Calculated properties

Crystal  Space group  System  Method  Result  experiment
sodium tin trichloride (NaSnCl3)  Pm, #6  -  GGA-PBEsol  theoretical direct band gap 3.292 eV  -
RhSnTe  P21/c  at 1.5 GPa  M05-2X  theoretical direct band gap 2.734 eV  -
rocksaline MgMoN2  -  +3% biaxial strain in the (0001) plane, other dimensions held  PBE0@PBE  theoretical direct band gap 2.850 eV  -
Sc2VAsO8  Amm2, #38  +2.25% biaxial strain in the (001) plane, other dimensions held  GGA-PBEsol  theoretical direct band gap 3.118 eV  -
KO2Cl  Cmcm, #63  -  B1WC  theoretical direct band gap 4.565 eV  -
BaTa2Se2S4  Cm  -  GW (G0W0@PBEsol)  theoretical direct band gap 2.073 eV  -
K2Li4SbAs  Pmm2, #25  +2.25% biaxial strain in the (001) plane, other dimensions held  HSE06  theoretical direct band gap 1.268 eV; strain energy Es 4.042 meV atom⁻¹; average of the two in-plane principal stresses (tension taken as positive) 1.178 GPa  -
Cs2Se5  C2/m  -  HSE06  theoretical direct band gap 1.711 eV  -
PbHg2ZnSe4  R3m, #160  on the lattice of PbHg2ZnS4  PBEsol0  theoretical direct band gap 1.878 eV  -
La2NiHgO6  R-3, #148  -  GGA-PBEsol  theoretical direct band gap 1.043 eV  -
TlGaF6  R-3, #148  on the lattice of InGaF6  evGW@r2SCAN  theoretical direct band gap 7.479 eV  -
C4H4I2ZnN2  Imma, #74  at 6 GPa  vdW-DF3-opt2  theoretical direct band gap 1.082 eV  -
BaCaTi2O6  Amm2, #38  +3% biaxial strain in the (010) plane, other dimensions held  GGA-PBEsol  theoretical direct band gap 2.539 eV  -
Zr2PtS4Se2  Cm, #8  -  HSE06+D3(BJ)  theoretical direct band gap 1.611 eV  -
Cd4GeSiO8  P2/m, #10  on the lattice of Cd4SnSiO8  HSE06@PBE  theoretical direct band gap 2.006 eV  -
Te2O3F2  P-1, #2  -  HSE06+D3(BJ)  theoretical direct band gap 4.793 eV; median optical excitation energy 8.377 eV  -
In2PbZnCl6  R-3, #148  -  MS2  theoretical direct band gap 2.716 eV  -
La2GeBr2  P-3m1, #164  +2.25% shear strain between [1-100] and [11-20]  PBEsol+D3(BJ)  theoretical direct band gap 0.276 eV  -
Ca2LaInS4  P2/m  -  HSE06  theoretical direct band gap 1.141 eV  -
CdSnO3  R-3  on the lattice of MgSnO3  HSE06  theoretical direct band gap 3.675 eV  unstrained CdSnO3 (ilmenite, R-3): band gap = 3.07 eV
Sr2Sc2O5  P4/mmm  -  HSE06  theoretical direct band gap 3.490 eV; median optical excitation energy 9.635 eV  -
magnesium zirconate (MgZrO3)  Amm2, #38  -  WC  theoretical direct band gap 2.519 eV  -
C5H8NO3PS  P2_1/c, #14  at 4.5 GPa  DD-r2SCANH  theoretical direct band gap 5.258 eV  -
Al2Ga2S5Se  C2, #5  -1.5% biaxial strain in the (001) plane  HSE06  theoretical direct band gap 2.249 eV; harmonic average of the effective mass of holes over crystal directions 0.605 m₀; strain energy Es 5.827 meV atom⁻¹; average of the two in-plane principal stresses (tension taken as positive) -3.376 GPa  -